Formula  Space group  System  Theory  Result  experiment
InSb3Se6  P21/m  -  AMSET without the carriers' screening of phonons (r2SCAN's bands fitted to HSE06's, with spin-orbit coupling)  share of polar phonons in the pure crystal's scattering of electrons at 600 K 94 %; ratio of the best axis's peak power factor with electrons at 600 K by AMSET to the worst axis's at that doping 17.2; peak power factor with electrons at 600 K by AMSET along the best axis 13.4 μW/(cm K²); conductivity with 10¹⁹ electrons per cm³ at 600 K by AMSET 52 S/cm; mobility with 10¹⁹ electrons per cm³ at 600 K by AMSET 32 cm²/(V s)  -
Ti<sub>4</sub>CO  I4<sub>1</sub>md  -  r2SCAN  product of λ and the phonons' mean square energy in r2SCAN, with any correction for spin-orbit coupling 428 meV²; logarithmic mean energy of the phonons that couple in r2SCAN, with any correction for spin-orbit coupling 32.0 meV  -
Li<sub>2</sub>CdSnS<sub>4</sub>  I-42m  -  r2SCAN+rVV10  magnetic moment 0.00 μB per atom  -
delafossite LuAgO<sub>2</sub>  R-3m  -  r2SCAN  density 8.38 g/cm³; energy above competing phases -4 meV/atom; cohesive energy 5.69 eV/atom  -
ZrSiO4  I41/amd  temperature: 300  Boltzmann equation in r2SCAN  mean lattice thermal conductivity in r2SCAN at 300 K 21.5 W/(m K); lattice thermal conductivity in its worst direction at 300 K by the Boltzmann equation in r2SCAN 20.23 W/(m K); ratio of the best direction's lattice thermal conductivity to the worst's at 300 K by the Boltzmann equation in r2SCAN 1.19; mean width of the phonons, as a share of their frequency, at 300 K by the Boltzmann equation in r2SCAN 0.89 %; share of the lattice thermal conductivity that is tunnelling between modes at 300 K by the Boltzmann equation in r2SCAN 1.68 %  thermal conductivity = 5.02 W/(m K) (zircon, ceramic, 298 K)
Mg<sub>4</sub>Te<sub>3</sub>Se  P-4m2  -  HSE06  formation energy -1.12 eV per atom  -
Cd<sub>2</sub>Sn<sub>2</sub>AsP<sub>3</sub>  C2  -  r2SCAN's bands fitted to HSE06's (with spin-orbit coupling)  band gap of the bands used, in HSE06 with spin-orbit coupling 0.99 eV  -
SrPb<sub>3</sub>  Pm-3m  -  r2SCAN  formation energy -0.45 eV per atom  -